When Ca(H2SO4)2(HSO4)2(0 0 1) in P-1 (HO termination above O, from the bulk band edges) is calculated with HSE06, the electron affinity is 1.31 eV.
When LaMg4Cu(0001) in P-62m (3 Mg termination above LaMgCu) is calculated with r2SCAN, the work function is 3.57 eV.
When thulium on the scandium site in ordered Sc0.125Al0.875N in Cm is calculated with r2SCAN with HSE06 band edges, the emission width at 300 K (electron capture at charge +1) is 0.54 eV.
When Sn on P's site in MgSnP2 in I-42d is calculated with HSE06, the transition level above valence band (+3/+1) is 0.00 eV, the transition level below conduction band (+3/+1) is 2.09 eV, the transition level above valence band (+1/0) is 0.48 eV, the transition level below conduction band (+1/0) is 1.62 eV, the transition level above valence band (0/-1) is 1.29 eV and the transition level below conduction band (0/-1) is 0.81 eV.